Calculated properties

compound  symmetry  system  functional  result
MgPo  Fm-3m  -  r2SCAN+rVV10  volume 28 Å³ per atom
La2O2Se  I4/mmm  (105) surface  r2SCAN+rVV10  surface energy 1.0 J/m²
(103) Li$_7$SbSe$_2$ surface  I4/mmm  -  r2SCAN  surface energy 0.4 J/m²
Ba$_2$BiSbSr$_2$Te  P2$_1$2$_1$2$_1$  -  r2SCAN+rVV10  bulk modulus 31 GPa
MgZr2O5  C2/m  -  r2SCAN  density 4.74 g/cm³; energy above competing phases 142 meV/atom; cohesive energy 6.82 eV/atom
Au$_5$Bi$_4$Cs$_5$Hg  P2/c  -  HSE06  theoretical band gap 1.7 eV
Ba$_4$F$_6$Li$_2$O$_6$OsSc  I4/mmm  -  r2SCAN+rVV10  formation energy -3.3 eV per atom
Mg$_2$MoO$_5$  P2$_1$/m  -  r2SCAN  formation energy -2.5 eV per atom